InAs on Al2In2AsSb3 (ε = −1%) with cation-first stacking by PBEsol -> absolute strain in the barrier layer 1.23 %